Computed values

At the DFT (r2SCAN) level, tetragonal Y2Ni3ZnSn4 (P-4m2) shows a reflectance (450 nm) of 45 %, a reflectance (550 nm) of 46 %, a reflectance (633 nm) of 48 % and a reflectance (650 nm) of 48 %.
According to DFT (r2SCAN), YbNi2Ge2 (I4/mmm) has a reflectance (450 nm) of 38 %, a reflectance (550 nm) of 40 %, a reflectance (633 nm) of 49 % and a reflectance (650 nm) of 52 %.
At the DFT (r2SCAN) level, tetragonal ScCrRu4Ga2 (P4/mmm) shows a reflectance (450 nm) of 58 %, a reflectance (550 nm) of 56 %, a reflectance (633 nm) of 59 % and a reflectance (650 nm) of 59 %.
At the DFT (r2SCAN) level, tetragonal DyNi4P2 (P42/mnm) shows a reflectance (450 nm) of 40 %, a reflectance (550 nm) of 48 %, a reflectance (633 nm) of 53 % and a reflectance (650 nm) of 54 %.
At the DFT (r2SCAN) level, hexagonal LaZn2 (P63/mmc) shows a reflectance (450 nm) of 69 %, a reflectance (550 nm) of 73 %, a reflectance (633 nm) of 69 % and a reflectance (650 nm) of 68 %.
According to DFT (r2SCAN), tetragonal La5MgAl4 (P4/mmm) has a reflectance (450 nm) of 67 %, a reflectance (550 nm) of 58 %, a reflectance (633 nm) of 59 % and a reflectance (650 nm) of 60 %.
According to DFT (r2SCAN), Ti6In2C (Fm-3m) has a reflectance (450 nm) of 52 %, a reflectance (550 nm) of 50 %, a reflectance (633 nm) of 54 % and a reflectance (650 nm) of 53 %.
According to DFT (r2SCAN), cubic La12Ni6Zn (Im-3) has a reflectance (450 nm) of 53 %, a reflectance (550 nm) of 58 %, a reflectance (633 nm) of 62 % and a reflectance (650 nm) of 63 %.
According to DFT (r2SCAN), Mn3Ni (Fm-3m) has a reflectance (450 nm) of 50 %, a reflectance (550 nm) of 47 %, a reflectance (633 nm) of 40 % and a reflectance (650 nm) of 39 %.
At the DFT (r2SCAN) level, hexagonal MnRuGe (P-62m) shows a reflectance (450 nm) of 56 %, a reflectance (550 nm) of 51 %, a reflectance (633 nm) of 50 % and a reflectance (650 nm) of 51 %.
At the DFT (r2SCAN) level, orthorhombic PdZn4 (Cmmm) shows a reflectance (450 nm) of 63 %, a reflectance (550 nm) of 69 %, a reflectance (633 nm) of 71 % and a reflectance (650 nm) of 71 %.
At the DFT (r2SCAN) level, Cu2AsTeSe2 (Cmc21) shows a reflectance (450 nm) of 43 %, a reflectance (550 nm) of 40 %, a reflectance (633 nm) of 35 % and a reflectance (650 nm) of 35 %.